Calculated properties

Crystal & Symmetry & Case & Functional & Remark & Result \\
\hline
MnPt$_3$O$_8$ & - & neutral V$_{\mathrm{Pt}}$ defect in a sheet, 36-atom cell & PBEsol+DMFT & not the ground state & max. long-lived d moment (PM state) 3.013 Bohr magnetons; largest instantaneous d-shell magnetic moment 3.211 Bohr magnetons \\
MnRhP(010) surface & Pnma, No. 62 & 3.6 Å film & PBEsol+DMFT & - & max. long-lived d moment (PM state) 3.449 Bohr magnetons; largest instantaneous d-shell magnetic moment 3.620 Bohr magnetons \\
Ti$_3$InN & R$\bar{3}$m, No. 166 & - & PBEsol+DMFT & - & max. long-lived d moment (PM state) 0.277 Bohr magnetons; largest instantaneous d-shell magnetic moment 1.615 Bohr magnetons \\
triiron aluminide & I4/mmm, No. 139 & - & PBEsol+DMFT & - & max. long-lived d moment (PM state) 2.203 Bohr magnetons; largest instantaneous d-shell magnetic moment 2.534 Bohr magnetons \\
L12 Fe$_3$Pt & Pm$\bar{3}$m, No. 221 & Ru$_{\mathrm{Pt}}$ defect, 1 in 8 & PBEsol+DMFT & - & max. long-lived d moment (PM state) 2.260 Bohr magnetons; largest instantaneous d-shell magnetic moment 2.633 Bohr magnetons \\
Ta$_2$NbVO$_{10}$ & Amm2, No. 38 & neutral Vac$_{\mathrm{O}}$ defect (site 1 of 6), 28-atom cell & PBEsol+DMFT & - & max. long-lived d moment (PM state) 0.964 Bohr magnetons; largest instantaneous d-shell magnetic moment 1.569 Bohr magnetons \\
VPt$_{12}$Pd$_3$ & P4/mmm, No. 123 & - & PBEsol+DMFT & - & max. long-lived d moment (PM state) 0.444 Bohr magnetons; largest instantaneous d-shell magnetic moment 1.900 Bohr magnetons \\
FeCoNi$_4$S$_8$ & I$\bar{4}$m2, No. 119 & neutral V$_{\mathrm{S}}$ defect (next to 1 Fe and 3 Ni), 28-atom cell & PBEsol+DMFT & doubtful: the result may owe much to the strain of another method's geometry & max. long-lived d moment (PM state) 2.500 Bohr magnetons; largest instantaneous d-shell magnetic moment 2.761 Bohr magnetons \\
Ti$_3$GaO & Cmcm, No. 63 & - & PBEsol+DMFT & - & max. long-lived d moment (PM state) 0.183 Bohr magnetons; largest instantaneous d-shell magnetic moment 1.613 Bohr magnetons \\
MnPtGe & P-6m2 & (11-20) surface, 4.2 Å film & PBEsol+DMFT & - & max. long-lived d moment (PM state) 3.857 Bohr magnetons; largest instantaneous d-shell magnetic moment 3.960 Bohr magnetons \\
clinopyroxene magnesium metagermanate & - & Mo$_{\mathrm{Ge}}$ defect, 1 in 8 & PBEsol+DMFT & - & max. long-lived d moment (PM state) 1.788 Bohr magnetons; largest instantaneous d-shell magnetic moment 2.141 Bohr magnetons \\
IrCoRhAl$_4$ & Amm2, No. 38 & - & PBEsol+DMFT & - & max. long-lived d moment (PM state) 0.135 Bohr magnetons; largest instantaneous d-shell magnetic moment 1.361 Bohr magnetons; ratio of the quasiparticle effective mass to the band mass 1.168 \\